r²SCAN run on Cs2CoS2F (P-3m1), +2.25% uniaxial strain along [0001] finished: volume = 22.4 Å^3/atom
r²SCAN run on hexagonal Sn3Au2Sc3 (P-62m) finished: density = 8.611 g/cm3, mean distance to the closest neighbouring atom = 2.903 angstrom, a-axis length = 7.626 angstrom, unit cell dimension c = 3.388 angstrom, Au-site bond length averaged over the 11 nearest neighbours = 2.999 angstrom
HSE run on Y2Au2Te (Amm2) finished: average DOS within approximately ±0.4 eV of the Fermi level = 0.623 states/eV per atom
WC run on tetragonal ordered W0.5Mo2.5Nb (I4/mmm) finished: average DOS within approximately ±0.2 eV of the Fermi level = 0.492 states/eV per atom
GGA-PBEsol run on CsRbIBr (Imm2) finished: hole effective mass mh* harmonically averaged over directions = 1.167 m0, Voigt–Reuss–Hill shear modulus = 4.98 GPa, E_VRH = 12.98 GPa, highest zone-center phonon frequency of the computed cell = 87.87 cm⁻¹, E_mix (ref. CsRbBr2 and CsRbI2, both P-6m2) = 8.452 meV atom⁻¹, Poisson's ratio (Hill) = 0.304
r²SCAN+SOC run on orthorhombic RuTiK2O6 (Amm2) finished: average DOS within approximately ±0.2 eV of the Fermi level = 0.237 states/eV per atom
optB86b-vdW run on full-Heusler Fe2MnSi, +1.2% [110]/[001] shear strain finished: average DOS within approximately ±0.2 eV of the Fermi level = 1.020 states/eV per atom, Fermi velocity averaged over the Fermi surface = 1.297 10⁵ m/s, spin polarisation near the Fermi level = 98.43 %, maximum local spin moment = 2.441 μB
GGA-PBEsol run on MgAg2TiSe4 (I-4) (remark: without LO-TO splitting) finished: highest phonon wavenumber at q = 0 (without LO–TO splitting) = 318 cm⁻¹
r²SCAN+SOC run on orthorhombic WSi3C4 (Amm2) finished: ΔEf = 0.12 eV atom⁻¹
r²SCAN run on LuLi2GaS4 (I-4) finished: volume = 22.3 Å^3/atom
r²SCAN run on monoclinic La4C4S3O (Cm) finished: mean interatomic distance between oxygen and its 4 nearest neighbouring atoms = 2.535 angstrom, mean interatomic distance between sulfur and its 4 nearest neighbouring atoms = 2.860 angstrom
rSCAN run on tetragonal MgSrSb (I4/mmm) finished: theoretical energy band gap = 0.00 eV
HSE run on tetragonal MgTe (P42/mnm) finished: theoretical energy band gap = 3.28 eV [experimental value: MgTe (zincblende, F-43m): band gap = 3.4 eV (direct, low temperature)]
r²SCAN run on monoclinic SnLiBr3 (P21/m) finished: volume = 32.2 Å^3/atom
vdW-DF-cx run on tetragonal VLiN2 (I-42d) finished: volume = 11.4 Å^3/atom
GGA-PBEsol run on orthorhombic BiHgRb2 (Cmcm) finished: ΔEf = -0.26 eV atom⁻¹